Simulation summary

According to r2SCAN+rVV10 shifted to the HSE06 gap, ordered CaI$_{1.5}$Cl$_{0.5}$ [C2/m, no. 12] has a photon energy at which the direct absorption coefficient reaches 1 μm⁻¹ of 5.31 eV, a calculated absorption threshold measured from the band-gap energy of 0.53 eV, a photon energy at which the direct absorption coefficient reaches 10 μm⁻¹ of 5.52 eV, a linear absorption coefficient (direct transitions, 589 nm) of 0.00 per μm and an ideal solar cell efficiency for a 0.5 μm thick absorber with direct absorption only of 0.0 %. At the r2SCAN shifted to the HSE06 gap level, Cs$_3$Ca$_2$HgF$_9$ [P$\bar{3}$m1, no. 164] shows a photon energy at which the direct absorption coefficient reaches 1 μm⁻¹ of 6.77 eV, a calculated absorption threshold measured from the band-gap energy of 0.99 eV, a photon energy at which the direct absorption coefficient reaches 10 μm⁻¹ of 6.93 eV, a linear absorption coefficient (direct transitions, 589 nm) of 0.00 per μm and an ideal solar cell efficiency for a 0.5 μm thick absorber with direct absorption only of 0.0 %.